Calculated properties

β-ZrF4(100) with one added ZrF4 unit, reaction Zr* + TMEDA(g) → Zr(TMEDA)* (TMEDA = tetramethylethylenediamine) at the added Zr atom (originally bonded to 6 F), 1.54 nm² cell by HSE06-D3(BJ)//r²SCAN+rVV10 (remark: not checked against measurements) => ΔE_rxn for the ligand-uptake step -2.64 eV
Ru(0001) with an adatom, reaction Ru* + Hhfac(g) → Ru(hfac)* + 0.5 H2(g) at the added Ru atom (originally bonded to 3 Ru), 1.57 nm² cell by r²SCAN+rVV10 (remark: not checked against measurements; its electronic state is in doubt) => ΔE_rxn for the ligand-uptake step -2.18 eV
amorphous HfF4, reaction Hf(CH3)3* + F* + Al(CH3)3(g) → Hf(CH3)4* + AlF(CH3)2(g) at a top Hf atom (originally bonded to 6 F), lateral cell area of 1.39 nm² by RPBE//r²SCAN+rVV10 (remark: not checked against measurements; one site of one small amorphous model) => ΔE_rxn for the ligand-uptake step 1.09 eV
adatom-bearing Ni(111), reaction Ni(PF3)* + PF3(g) → Ni(PF3)2* at the added Ni atom (originally bonded to 3 Ni), lateral cell area of 1.30 nm² by RPBE//r²SCAN+rVV10 (remark: not checked against measurements; a state may be metastable) => ΔE_rxn for the ligand-uptake step -0.77 eV
LiF(100), reaction Li* + F* + SiBr4(g) → LiBr* + SiFBr3(g) at a top Li atom (originally bonded to 5 F), lateral cell area of 1.18 nm² by rev-vdW-DF2//r²SCAN+rVV10 (remark: not checked against measurements) => ΔE_rxn for the ligand-uptake step -0.07 eV
MgCl2(10-14), reaction Mg(THF)* + THF(g) → Mg(THF)2* at a top Mg atom (originally bonded to 5 Cl), 1.56 nm² cell by HSE06-D3(BJ)//r²SCAN+rVV10 (remark: not checked against measurements; a state may be metastable) => ΔE_rxn for the ligand-uptake step -0.34 eV
(01-12) GaF3 with one additional GaF3 unit, reaction Ga* + F* + SiCl4(g) → GaCl* + SiFCl3(g) at the added Ga atom (originally bonded to 6 F), lateral cell area of 2.01 nm² by rev-vdW-DF2//r²SCAN+rVV10 (remark: not checked against measurements) => ΔE_rxn for the ligand-uptake step -0.82 eV
fluorinated β-Ga2O3(010) with 11.6×10¹⁴ F/cm², reaction Ga* + NMe3(g) → Ga(NMe3)* at a top Ga atom (originally bonded to 3 F and 2 O), lateral cell area of 1.37 nm² by r²SCAN+rVV10 (remark: not checked against measurements; the surface is metastable, as it has a lower form) => ΔE_rxn for the ligand-uptake step -1.92 eV
bare anatase TiO2(101), reaction Ti(Me2amd)* + H(Me2amd)(g) → Ti(Me2amd)2* + H* (on O) (Me2amd = N,N'-dimethylacetamidinate) at a top Ti atom (originally bonded to 5 O), lateral cell area of 1.55 nm² by r²SCAN+rVV10 (remark: not checked against measurements; a state may be metastable) => ΔE_rxn for the ligand-uptake step -0.49 eV
ScF3(100) at its fivefold site, reaction Sc(acac)* + F* + Hacac(g) → Sc(acac)2* + HF(g) at a top Sc atom (originally bonded to 5 F), lateral cell area of 1.62 nm² by rev-vdW-DF2//r²SCAN+rVV10 (remark: not checked against measurements; a state may be metastable; crowded by its periodic images) => ΔE_rxn for the ligand-uptake step 0.57 eV
adatom-bearing Cu(111), reaction Cu(hfac)* + Hhfac(g) → Cu(hfac)2* + 0.5 H2(g) at the added Cu atom (originally bonded to 3 Cu), lateral cell area of 1.37 nm² by r²SCAN+rVV10 (remark: not checked against measurements; a state may be metastable; crowded by its periodic images) => ΔE_rxn for the ligand-uptake step -0.94 eV
bare (-111) surface of monoclinic HfO2, reaction Hf(CH3COO)3* + CH3COOH(g) → Hf(CH3COO)4* + H* (on O) at a top Hf atom (originally bonded to 6 O), lateral cell area of 1.31 nm² by r²SCAN+rVV10 (remark: not checked against measurements; a state may be metastable; crowded by its periodic images; the last uptake includes an O atom's return to its site) => ΔE_rxn for the ligand-uptake step -0.57 eV
bare rutile SnO2(110), reaction Sn(acac)* + Hacac(g) → Sn(acac)2* + H* (on O) at a top Sn atom (originally bonded to 5 O), 1.29 nm² cell by rev-vdW-DF2//r²SCAN+rVV10 (remark: not checked against measurements; a state may be metastable; sensitive to the slab's thickness) => ΔE_rxn for the ligand-uptake step -0.15 eV
α-AlF3(01-12) (CN = 5 site), reaction Al(C2H5)* + F* + C2H6(g) → Al(C2H5)2* + HF(g) at a top Al atom (originally bonded to 5 F), lateral cell area of 1.92 nm² by RPBE//r²SCAN+rVV10 (remark: not checked against measurements; a state may be metastable) => ΔE_rxn for the ligand-uptake step 3.12 eV
SrF2(111), reaction Sr* + pyridine(g) → Sr(py)* (py = pyridine) at a top Sr atom (originally bonded to 7 F), lateral cell area of 1.29 nm² by HSE06-D3(BJ)//r²SCAN+rVV10 (remark: not checked against measurements) => ΔE_rxn for the ligand-uptake step -0.69 eV
fluorinated α-Al2O3(0001), with 10.2 F per nm², reaction Al(C2H5)2* + F* + C2H6(g) → Al(C2H5)3* + HF(g) at a top Al atom (originally bonded to 3 F and 3 O), in a rebuilt form of the surface, 1.37 nm² cell by rev-vdW-DF2//r²SCAN+rVV10 (remark: not checked against measurements; a state may be metastable; the starting site has a lower form; the surface has many rebuilt forms, and lower ones may exist) => ΔE_rxn for the ligand-uptake step 2.36 eV
surface-fluorinated monoclinic HfO2(-111) (F coverage: 18.3 atoms/nm²), reaction Hf* + F* + HI(g) → HfI* + HF(g) at a top Hf atom (originally bonded to already come out onto the surface, 6.3 Å from its site, and has 6 F), restructured surface, 1.31 nm² supercell by RPBE//r²SCAN+rVV10 (remark: not checked against measurements; the surface has many rebuilt forms, and lower ones may exist; the surface is metastable, as it has a lower form) => ΔE_rxn for the ligand-uptake step 0.75 eV
β-ZrF4 (100) surface, reaction Zr(PMe3)* + PMe3(g) → Zr(PMe3)2* at a top Zr atom (originally bonded to 6 F), lateral cell area of 1.54 nm² by RPBE//r²SCAN+rVV10 (remark: not checked against measurements; a state may be metastable) => ΔE_rxn for the ligand-uptake step 1.13 eV
β-Si3N4(0001) facet functionalized with F at 6.0/nm² and NH at 6.0/nm², reaction Si* + F* + SiH4(g) → SiH* + SiH3F(g) at a top Si atom (originally bonded to 3 N and 1 F), lateral cell area of 1.50 nm² by ωB97M-V//r²SCAN+rVV10 (remark: not checked against measurements) => ΔE_rxn for the ligand-uptake step 0.39 eV
NiCl2(10-14), reaction Ni(NMe3)* + NMe3(g) → Ni(NMe3)2* at a top Ni atom (originally bonded to 5 Cl), lateral cell area of 1.44 nm² by rev-vdW-DF2//r²SCAN+rVV10 (remark: not checked against measurements) => ΔE_rxn for the ligand-uptake step 0.23 eV
LaF3(0001), reaction La* + F* + HNMe2(g) → La(NMe2)* + HF(g) at a top La atom (originally bonded to 9 F), lateral cell area of 1.33 nm² by r²SCAN+rVV10 (remark: not checked against measurements) => ΔE_rxn for the ligand-uptake step 1.81 eV
clean (10-10)-oriented slab of wurtzite ZnO, reaction Zn* + CH3OH(g) → Zn(OCH3)* + H* (on O) at a top Zn atom (originally bonded to 3 O), lateral cell area of 1.34 nm² by ωB97M-V//r²SCAN+rVV10 (remark: not checked against measurements; a state may be metastable) => ΔE_rxn for the ligand-uptake step -1.33 eV
α-cristobalite SiO2(101) with 4.9 F per nm², reaction Si* + F* + Si(CH3)3(OCH3)(g) → Si(OCH3)* + SiF(CH3)3(g) at a top Si atom (originally bonded to 3 O and 1 F), 1.63 nm² cell by rev-vdW-DF2//r²SCAN+rVV10 (remark: not checked against measurements) => ΔE_rxn for the ligand-uptake step -0.27 eV
InF3(01-12), reaction InBr* + F* + HBr(g) → InBr2* + HF(g) at a top In atom (originally bonded to 6 F), lateral cell area of 1.17 nm² by RPBE//r²SCAN+rVV10 (remark: not checked against measurements; a state may be metastable) => ΔE_rxn for the ligand-uptake step 0.14 eV